First-principles data

[BEEF-vdW] Pd3In (Pm-3m), W-for-In substitution, 1/8 substitution (remark: doubtful: it includes the strain energy of another functional's geometry): substitution energy E_sub = 0.85 eV
[SevenNet-0 (machine-learned potential)] LuCuZnAs2 (P3m1), neutral native Cu interstitial, 30 atoms per supercell, pure elements as reference: E_form = 0.66 eV
[HSE] La2IrPt3Si4 (P-4m2), Pd-for-Pt substitution (4-fold site), 1/12 substitution: electronic density of states near the Fermi level (within about 0.4 eV) = 0.379 states/eV per atom
[BEEF-vdW] Ca3Mg7Zn2 (C2/m), neutral vacant Mg site (6-fold site), supercell size: 36 atoms: electronic density of states near the Fermi level (within about 0.4 eV) = 0.614 states/eV per atom